Simulation summary

formula & space group & case & theory & remark & substitution energy [eV] \\
\hline
Au$_2$Cu & I4/mmm & Au-site Hg (HgAu), substitution level 1/18 & hybrid DFT (HSE06) & doubtful & 0.14 \\
ScTiCu4GaAl & P4/mmm & Zn substituting for Cu, 1 in 16 & PET-OMat-S (machine-learned potential) & - & 0.30 \\
Ag$_3$PSe$_4$ & Pmn2$_1$ & Ag-site Ni (NiAg) (site 2 of 2), substitution level 1/12 & DFT (r2SCAN) & - & 0.39 \\
Ca$_4$BiTe$_2$Br & I4/mmm & Te-site Sb (SbTe), substitution level 1/10 & DFT (PBEsol) & - & 1.98 \\
PbCd$_3$SSe$_3$ & Pmm2 & Pb-site Sn (SnPb), substitution level 1/4 & SevenNet-0 (machine-learned potential) & - & 0.24 \\
Zr$_3$TiN & R$\bar{3}$m & Ti-site Hf (HfTi), substitution level 1/7 & DFT (r2SCAN) & - & -0.01 \\
CsCl-type RhIn & Pm-3m & Ge substituting for In, 1 in 16 & MACE-MPA-0 (machine-learned potential) & - & 0.29 \\
chalcopyrite CuAlS$_2$ & I$\bar{4}$2d & Cu-site In (InCu), substitution level 1/8 & r2SCAN+SOC & doubtful: it includes the strain energy of another functional's geometry & 2.23 \\
ZrTi$_2$TaN$_4$ & P2/m & Zr-site Sn (SnZr), substitution level 1/4 & hybrid DFT (HSE06) & doubtful: it includes the strain energy of another functional's geometry & 6.74 \\
scrutinyite-type SnO$_2$ & - & Sn-site Pd (PdSn), substitution level 1/8 & WC & - & 3.98 \\
Mo$_2$STe$_3$ & P$\bar{6}$m2 & Mo-site W (WMo) (site 1 of 3), substitution level 1/12 & BEEF-vdW & - & 0.21 \\
Li7AuN2 & Cmmm & O substituting for N, 1 in 12 & DFT (PBEsol) & - & -4.27 \\
TiCu3Al2 & P63/mmc & In substituting for Al, 1 in 12 & r2SCAN+SOC & - & 0.84 \\
La5In3O & Fmmm & Fe substituting for In (9-fold site), 1 in 12 & r2SCAN+rVV10 & - & 3.08 \\
Ag$_2$SnSe$_2$Te & Cm & Te-site As (AsTe), substitution level 1/6 & hybrid DFT (HSE06) & doubtful: it includes the strain energy of another functional's geometry & 1.12 \\
LuAuAl & P31m & Lu-site Y (YLu), substitution level 1/9 & r2SCAN+rVV10+SOC & doubtful: it includes the strain energy of another functional's geometry & -0.04 \\